DFT results

Formula, Case, Method, Remark, Isotropic HFCC of ²⁹Si [MHz], b(²⁹Si) (A∥ = a + 2b) [MHz]
Si (silicon), "Au_Si-Al_Si pair, charge -1, spin 1/2, about Cs symmetry, nucleus: Si with 4 Si at 2.35 to 2.37 Å, 2.36 Å from the atom with the most spin, mean of 2 alike", PBEsol on HSE06 geometries, the isotropic part lacks core polarization, -12.6, -3.38